DFT results

* Ti3Pd7 (100) surface in #12, 13.7-Å-thick slab: HSE06 calculated E_gap 0.00 eV
* Cs3BAs2 in #15: r2SCAN calculated E_gap 1.96 eV; vs experiment: Cs3BAs2 (monoclinic): band gap = 1.8 eV (single crystal)
* GaAl4N5 in I-4, (100) surface, 3.5 Å film: HSE06 calculated E_gap 1.61 eV
* Hf8C2N3 in C2/m: HSE06 calculated E_gap 0.00 eV
* Ti2V3W in #166: r2SCAN calculated E_gap 0.00 eV
* ordered CuTe0.5S0.5 in #4: HSE12s calculated E_gap 0.00 eV
* Cu5Al4 (110) surface in #139, 16.7-Å-thick slab: HSE06 calculated E_gap 0.00 eV
* Mg3Y3IrZn2 in P-62m, (10-10) surface, 12.3 Å film: HSE06 calculated E_gap 0.00 eV
* Ca2MnO4 (010) surface in #55, 9.2-Å-thick slab: HSE06 calculated E_gap 2.88 eV
* BaHfAs2 in R-3m, (11-20) surface, 4.0 Å film: HSE06 calculated E_gap 1.62 eV
* Mg2CdZn2Se5 (100) surface in #44, 6.2-Å-thick slab: r2SCAN calculated E_gap 2.59 eV
* Ag3Cu7 (110) surface in #123, 4.0-Å-thick slab: PBEsol calculated E_gap 0.00 eV
* Ag2Zn8Ga in C2/m: HSE06 calculated E_gap 0.00 eV
* InGa2AlO6 (11-20) surface in #148, 5.2-Å-thick slab: LDA calculated E_gap 2.02 eV
* LiAg2ScBi2 in #12: PBEsol calculated E_gap 0.00 eV
* IrNi6Ag5 in Immm: PBEsol calculated E_gap 0.00 eV
* CoPt2Pd (110) surface in #123, 5.7-Å-thick slab: HSE06 calculated E_gap 0.00 eV
* Co2PtSi2, (100) film, ~13 Å thick, indexed on the ordered crystal's axes, outermost Co replaced by Ir: HSE06 calculated E_gap 0.00 eV
* V4Mo5 in #139: vdW-DF-cx calculated E_gap 0.00 eV
* La3PtCu (010) surface in #12, 6.1-Å-thick slab: HSE06 calculated E_gap 0.00 eV
* SrCaNiZn in R3m, (11-20) surface, 6.3 Å film: HISS calculated E_gap 0.00 eV
* Au2Cu3Al2 in C2/m: HSE06 calculated E_gap 0.00 eV
* Hf4Zr4CN in #12: LDA calculated E_gap 0.00 eV
* Zr2Sb (100) surface in #139, 10.2-Å-thick slab: HSE06 calculated E_gap 0.00 eV